| Crystal | Case | Method | Closest rhodium–sulfur distance, charge state -1 [angstrom] | Rh dopant offset from the lattice site at q = -1 [angstrom] |
|---|---|---|---|---|
| hexagonal CdS | Rh_Cd | DD-RSH-CAM | 2.45 | 0.23 |